{"formula": "LuB2C2", "sg": "P4/mbm", "xc": "r2SCAN", "λ": 0.57, "Σλ_ν/λ for the three lowest phonon branches (ν = 1–3) [%]": 11, "critical temperature for superconductivity [K]": 4.3, "anisotropic superconducting transition temperature [K]": 4.3, "superconducting transition temperature from the McMillan formula [K]": 5.1, "Allen-Dynes superconducting critical temperature [K]": 5.3, "measured": "LuB2C2 (phase not stated): superconducting temperature = 2.4 K"}
{"formula": "LiNb3O8", "sg": "Cm", "xc": "r2SCAN", "remark": "signs depend on the cell's orientation", "EO coefficient r53 [pm/V]": -2.39, "EO coefficient r23 [pm/V]": 2.19, "EO coefficient r31 [pm/V]": -1.67, "EO coefficient r13 [pm/V]": -0.36}
{"formula": "Na2Ti2As2O", "sg": "I4/mmm", "xc": "r2SCAN", "average phonon frequency of the Na atoms [1/cm]": 156, "average phonon frequency of the Ti atoms [1/cm]": 217, "average phonon frequency of the As atoms [1/cm]": 149, "average phonon frequency of the O atoms [1/cm]": 419}
{"formula": "BiAuCaBa", "sg": "F-43m", "xc": "r2SCAN and r2SCAN+rVV10", "remark": "signs depend on the cell's orientation", "EO coefficient r41 [pm/V]": 1.86}
{"formula": "Cr4Se3S3", "sg": "R3", "case": "T = 300 K", "xc": "r2SCAN", "phonon frequency below which 50% of the heat is carried for a grain size of 100 nm [1/cm]": 76, "phonon frequency below which 90% of the heat is carried for a grain size of 100 nm [1/cm]": 146}
{"formula": "BeZnTe2", "sg": "P-4m2", "xc": "r2SCAN+rVV10 and r2SCAN", "frequency of the strongest IR mode [1/cm]": 406, "maximum IR mode intensity [km/mol]": 674, "IR intensity summed over all modes [km/mol]": 1098, "highest LO frequency of the IR-active modes [1/cm]": 484}
{"formula": "monoclinic NaSbS2", "case": "T = 300 K", "xc": "r2SCAN", "median phonon MFP for thermal transport [nm]": 12, "median velocity of the phonons responsible for heat conduction [km s⁻¹]": 1.7, "median lifetime of heat-carrying phonons [ps]": 6.2}
{"formula": "RuTiBiO6", "sg": "P312", "xc": "HSE06", "ε∞": 7.10, "optical index n": 2.67, "optical anisotropy Δn": 0.145, "sub-gap reflectivity R": 0.206, "clamped-ion polarisability [Å³ per formula unit]": 18.2}
{"formula": "tetragonal FeLaAsO", "case": "T = 600 K", "xc": "r2SCAN", "cubic-to-harmonic force ratio in percent at classical thermal displacements": 24, "percentage contribution of four-phonon processes to the scattering of heat-carrying phonons": 21, "Wigner coherence term as a percentage of total κL": 2}
{"formula": "Ag2Sr2TeSeF2", "sg": "P4mm", "xc": "r2SCAN", "frequency of the most intense Raman mode [1/cm]": 70, "integrated intensity of the strongest Raman line as a percentage of the total": 34, "scattering efficiency of the strongest Raman line [×10⁻⁹ per cm per sr]": 410, "sum of the scattering efficiencies of all Raman lines [×10⁻⁹ per cm per sr]": 1200, "mean optical dielectric constant": 5.40}
{"formula": "SiTeS", "sg": "P21/c", "xc": "r2SCAN and r2SCAN+rVV10", "static dielectric constant κ": 7}
{"formula": "AgSnSbS4", "sg": "Imma", "case": "electrons", "xc": "HSE06 + SOC", "maximum S²σ/τ at 300 K [×10¹⁰ W/(m K² s)]": 3.0, "maximum S²σ/τ at 600 K [×10¹⁰ W/(m K² s)]": 11, "maximum S²σ/τ at 900 K [×10¹⁰ W/(m K² s)]": 21}